Computed values

We ran r2SCAN+rVV10 on ZrNbGaC [P6̄m2] (P6̄m2-type order, 33% pairs of dissimilar atoms) and found that its electronic density of states near the Fermi level (within about 0.4 eV) is 0.329 states/eV per atom.
We ran HSEsol on ZnSnO₃ [R32] (keeping the ZnPbO₃ lattice) and found that its calculated E_gap is 2.8 eV. Measurements on ZnSnO3 (phase not stated) find a band gap of 3.5 eV (1e+20 carriers per cm³).
We ran PBEsol on TiNi6Ge6 [P6/mmm] and found that its crystallographic density D_x is 8.334 g/cm^3, its mean nearest-neighbour distance is 2.434 Å, its lattice constant a is 5.003 Å, its c is 7.684 Å and its average nearest-neighbor distance at the 20-coordinate Ti site is 3.013 Å.
When TiNiAl₆ [C2/m] (P = 10 GPa) is calculated with r2SCAN, the maximum distance from Ti to its first-shell neighbors is 2.756 Å and the volume change is -7.161 %.
When Rb₅AgO₂Te [P4/mmm] (keeping the Cs₅AgO₂Te lattice) is calculated with PBEsol, the elastic modulus C33 is 26.90 GPa, the elastic modulus C44 is 5.92 GPa, the Poisson's ratio (Voigt–Reuss–Hill average) is 0.236, the speed of sound (longitudinal, polycrystalline) is 2.466 km s⁻¹, the transverse acoustic velocity v_T in polycrystalline form is 1.450 km s⁻¹ and the elastic-constant Debye temperature T_D is 142.6 K.
When C12H12N2S2 [P-1] (at 3 GPa) is calculated with rVV10, the average volume per atom is 9 Å³ per atom.
We ran MS2 on Cs₄HgP₂ [R3̄m] (remark: doubtful: it includes the strain energy of another functional's geometry) and found that its formation enthalpy is -0.4 eV/atom.
When Ti₄CuRh [P4/mmm] is calculated with r2SCAN, the average volume per atom is 15 Å³ per atom.
We ran SevenNet-0 (machine-learned potential) on AgAu₃Al₄O₈ [R3̄m] and found that its G_VRH is 57.51 GPa, its polycrystalline Young's modulus (Hill) is 154.8 GPa, its elastic modulus C11 is 254.5 GPa, its elastic modulus C12 is 88.14 GPa, its elastic modulus C13 is 108.5 GPa and its elastic modulus C33 is 445.4 GPa.
We ran r2SCAN+rVV10 on Sn₃Ge₁₂Si [R3m] and found that its average volume per atom is 25 Å³ per atom.
We ran vdW-DF-C09 on RuPt₂Ni₂Ga₅ [P4mm] (P = 4 GPa) and found that its electronic density of states near the Fermi level (within about 0.2 eV) is 0.423 states/eV per atom.
When C₄₄H₃₄N₂S₆ [P1̄] is calculated with rVV10, the lowest optical phonon frequency at Γ (imaginary shown as negative) is 14.49 1/cm.
When Ag₂HgGeSOTe₂ [P1] (ε_biax = +1% in the (001) plane) is calculated with PBEsol (remark: doubtful), the shortest bond length from Ag to its first coordination sphere is 2.407 Å.
When LaYFe₂CSi₂ [Cm] (+1.2% [010] uniaxial strain) is calculated with SevenNet-0 (machine-learned potential), the E(ε) − E(0) is 0.849 meV/atom and the axial stress under uniaxial loading (tensile positive) is 1.390 GPa.
We ran HSE06 on Sc₄SSe₅ [C2/m] (remark: doubtful: it includes the strain energy of another functional's geometry) and found that its formation enthalpy is -1.9 eV/atom.
When RbAlPH [P6₃mc] is calculated with PET-OMAD-S (machine-learned potential), the G_VRH is 24.18 GPa, the polycrystalline Young's modulus (Hill) is 60.22 GPa, the elastic modulus C11 is 83.99 GPa, the elastic modulus C12 is 35.60 GPa, the elastic modulus C13 is 19.53 GPa and the elastic modulus C33 is 52.72 GPa.